Calculations on In2O3-SiO2-WO3 glass (molar ratio 70.9:17.1:12) with r2SCAN+rVV10 (remark: a learned potential made the glass) yield a gravimetric density of 6.503 g/cm3, an elastic modulus (E) of 100 GPa, an average cation CN of 5.52, a mean bond length of 2.102 Å and an energy of formation of -1.97 eV/atom. With r2SCAN+rVV10, we obtain for Te86Si14 glass (remark: a learned potential made the glass) a gravimetric density of 5.192 g/cm3, an elastic modulus (E) of 18.8 GPa, a mean coordination number of 2.40, a mean bond length of 2.695 Å and an energy of formation of 0.0769 eV/atom. With r2SCAN+rVV10, we obtain for La0.55Si0.45O0.79N0.62 glass (remark: a learned potential made the glass) a gravimetric density of 5.145 g/cm3, an elastic modulus (E) of 93.3 GPa, an average cation CN of 5.55, a mean bond length of 2.270 Å and an energy of formation of -2.56 eV/atom. Calculations on amorphous Hf70Si25La5 oxide with r2SCAN+rVV10 (remark: a learned potential made the glass) yield a gravimetric density of 7.321 g/cm3, an elastic modulus (E) of 109 GPa, an average cation CN of 5.76, a mean bond length of 2.048 Å and an energy of formation of -3.52 eV/atom.